First-principles data

At the r2SCAN meta-GGA level, a Ga atom (bonded to 4 O; 3.76 Å from the defect) at interstitial H (charge -1; as H on metal; nearest metals Zn at 1.8 Å, In at 1.9 Å, In at 2.8 Å, Ga at 2.8 Å and In at 3.1 Å) in low-density amorphous InGaZnO₄ (5.24 g/cm³) (remark: not checked against measurements; a learned potential made the glass; usually not the lowest form at this charge; without the cell's charged background, about 0.2 eV higher per unit of positive charge; with the core hole its sign may differ) shows a Ga 1s XPS binding energy shift (initial-state approximation) referenced to the mean of all Ga sites in the defect-free film of -0.03 eV and an initial-state contribution to the Ga 1s binding energy shift, referenced to the same atom with no defect present of 0.11 eV.